| formula | case | theory | remark | electron affinity [eV] |
|---|---|---|---|---|
| AlFeP2S6 | sheet, +1.2% uniaxial strain along a shortest lattice vector | DFT-PBEsol | - | 4.38 |
| SnPtSe4 | atomically thin sheet, -2% in-plane biaxial strain | DFT-PBEsol | - | 4.62 |
| Sn2BiNbO6 | sheet, +3.2% biaxial strain in its plane | DFT-HSE06 | - | 2.47 |
| zirconium diselenide | atomically thin sheet | DFT (LDA) | - | 5.39 |
| Mg2H2O3 | atomically thin sheet, +0.75% in-plane biaxial strain | HSE06@PBE | - | 0.90 |
| GeSe | sheet, +3% biaxial strain in its plane | DFT-PBE | - | 3.85 |
| BiSbTe3 | atomically thin sheet, +1.5% in-plane biaxial strain | HSE06@PBE | doubtful | 4.29 |
| Zr4Se4TeS3 | atomically thin sheet | DFT-r2SCAN | doubtful | 5.20 |
| WS2 | sheet, +1.6% biaxial strain in its plane | HSE06@PBE | - | 3.90 |
| WMo3O12 | atomically thin sheet, -1% in-plane biaxial strain | DFT (LDA) | doubtful | 7.49 |
| boron arsenide | atomically thin sheet | DFT-PBEsol | - | 4.22 |
| Ga4SSe2Te3 | atomically thin sheet | DFT-PBE | doubtful | 4.15 |